Calculated properties

compound; system; theory; remark; isotropic hyperfine parameter a for ²⁷Al [MHz]; axial part b of the aluminum-27 hyperfine interaction (A∥ = A_iso + 2b) [MHz]
wurtzite AlN; H interstitial adjacent to a Zn atom occupying an Al lattice site, charge -1, spin 1/2, about Cs symmetry, nucleus: Al with 4 N at 1.87 to 1.90 Å, 4.0 Å from the atom with the most spin; HSE06; "this charge is never the stable one; the isotropic part lacks core polarization"; 27.7; 2.41
corundum (Al2O3); Zn atom occupying an Al lattice site adjacent to a F atom occupying an O lattice site, charge -1, spin 1/2, about C1 symmetry, nucleus: Al with 6 O at 1.85 to 1.98 Å, 4.71 Å from the atom with the most spin; HSE06; "this charge is never the stable one; the isotropic part lacks core polarization"; 43.8; 1.61